Simulation summary

Compound & Space group & System & Method & Calculated band gap [eV] \\
\hline
YAl3N4 & Pm & - & HSE06@PBE & 3.4 \\
B2NP & R3m & (0001)-plane biaxial strain: +1.5% & GW (G0W0@PBE) & 1.5 \\
CuPt-ordered In2PAs & - & - & DFT (LDA) & 0.0 \\
Pd3Ni4Ge4Si & I4mm & - & WC & 0.0 \\